* GaAl2BAs4 (space group P3m1): r²SCAN50 computed band gap 2.91 eV
* ZnAgCdPt (space group P4mm): PBEsol (remark: doubtful) avg. Fermi velocity vF 8.313 10⁵ m/s
* ZnGaYLa (space group F4̄3m), at the lattice parameters of LaYGaAl: r2SCAN ⟨dNN⟩ 3.196 Å, mean distance d_avg of the 8 nearest atoms from the Zn site 3.196 Å
* Mo₂B₃ (space group Imm2): MS0 heat of formation -0.26 eV atom⁻¹
* PtTe2 (space group P-3m1), -0.5% uniaxial strain along [11-20]: PET-OMat-S (machine-learned potential) (remark: without LO-TO splitting) ω_max(Γ) 171 1/cm
* BiZnBaBr (space group R3̄m): HSE06 cell volume per atom 36.0 A^3/atom
* NbTaTi₂Ge₂ (space group P4̄m2): MS1 cell volume per atom 16.9 A^3/atom
* GeSi2 (space group I-4m2), +1.2% uniaxial strain along [001]: PBEsol on HSE06 bands + SOC directionally averaged hole mobility at 300 K 2518 cm2/V·s, μp (∥ stress, 300 K) 2218 cm2/V·s, mean hole mobility transverse to the applied stress at 300 K 2667 cm2/V·s
* Ti4CN (space group Cmmm): HSE06 electronic density of states near the Fermi level (within about 0.4 eV) 0.395 states/eV per atom, maximum zone-centre vibrational frequency of the computational cell 715.9 1/cm
* BiZrY (space group I4/mmm): PBEsol heat of formation -0.65 eV atom⁻¹
* SnMg₂GeAs₄ (space group I4̄): PET-OMAD-S (machine-learned potential) bulk modulus B0 52 GPa
* Bi₂Sr₂S₅ (space group C2/m): PBEsol bulk modulus B0 54 GPa
* HgTe (space group F-43m): SOGGA computed band gap 0.00 eV; vs experiment: band gap = 0.0 eV (300 K)
* Mg₂Cd₂SeS₃ (space group C2): HISS electron band mass 0.23 m_0
* AlBiO4 (space group Cmmm): PBEsol heat of formation -1.71 eV atom⁻¹
* Ga₃Ir₃TiHf₂Mg₃ (space group Imm2), (001)-plane biaxial strain: +3.6%, cell clamped out of plane: PBEsol (remark: doubtful) total (electronic + ionic) dielectric constant 45.1
* NbTaSc₂Se₈ (space group C2): PET-OMAD-S (machine-learned potential) lowest ω_opt(Γ) (< 0 if imaginary) 50.61 1/cm
* CuCa₂O₂Br (space group R3̄m): PBEsol (remark: without LO-TO splitting) ω_max(Γ) 642 1/cm
* HfScN (space group P6̄m2): LDA (VWN) electronic density of states near the Fermi level (within about 0.2 eV) 0.391 states/eV per atom
* NaCu2VSe4 (space group P-42m): PBEsol (remark: without LO-TO splitting) ω_max(Γ) 358 1/cm
* Zn₃PdIr₂ (space group Cmmm): r2SCAN electronic density of states near the Fermi level (within about 0.2 eV) 0.381 states/eV per atom
* Ta₂SiGe₃ (space group P3m1): HSE06 lowest ω_opt(Γ) (< 0 if imaginary) -34.53 1/cm
* InScCs₂Te₄ (space group C2): mBEEF cell volume per atom 47.7 A^3/atom
* AlGa₂ScN₄ (space group Pmm2): N12 lowest ω_opt(Γ) (< 0 if imaginary) 158.5 1/cm
* Li₃La₂Ca (space group P4/mmm): PBEsol lowest ω_opt(Γ) (< 0 if imaginary) 49.58 1/cm
* Ta₂LiNaS₄ (space group P3̄m1), -1% biaxial strain parallel to (0001): LDA+SOC (remark: without LO-TO splitting) ω_max(Γ) 441 1/cm
* NbTa₂N₃ (space group Ima2): PET-OMat-S (machine-learned potential) bulk modulus B0 301 GPa
* NbLuS₄ (space group P2/c): PBEsol polycrystalline transverse sound velocity 2.237 km s⁻¹, Debye temperature from elastic constants 274.2 K
* Mg₄SrAsP₇ (space group P1): r2SCAN cell volume per atom 20.2 A^3/atom
* Ag₂Y₂Ba₂S₄TeSe (space group Amm2): PBEsol (remark: doubtful) hole effective mass mh* harmonically averaged over directions 0.510 m_0
* Ba₂GeO₄ (space group Pnma): HSE06 heat of formation -2.55 eV atom⁻¹
* AgLiB₂S₄ (space group I4̄): PET-OMat-S+D3(BJ) (machine-learned potential) polycrystalline transverse sound velocity 2.928 km s⁻¹, Debye temperature from elastic constants 396.5 K